DFT results

Mg3CdZn2Se6 [Cm], neutral Mg vacancy (site 2 of 3), 36-atom cell
functional: PBEsol+D3(BJ)
remark: doubtful: the moment doesn't fit the electron count, so bands are partly filled on this k-mesh
computed maximum gap around the Fermi energy: 1.250 eV
computed HOMO-LUMO gap: 0.000 eV

bridgmanite (MgO3Si) [Pnma], molybdenum on the magnesium site, 1 in every 8 substituted
functional: TPSS
remark: doubtful
computed maximum gap around the Fermi energy: 2.070 eV
lab value: undoped MgO3Si (enstatite, Pbca): band gap = 8.8 eV (300 K, normal-incidence specular reflectance)

monoclinic Al3Ga4N7 [Cm], indium on the gallium site (site 4 of 4), 1 in every 8 substituted
functional: HSE06
computed maximum gap around the Fermi energy: 3.589 eV
computed HOMO-LUMO gap: 3.589 eV

Hg3Zn2Se5 [Cm], Cd substituting for Hg (site 2 of 3), 1 in 9
functional: HSE06
computed maximum gap around the Fermi energy: 0.553 eV
computed HOMO-LUMO gap: 0.553 eV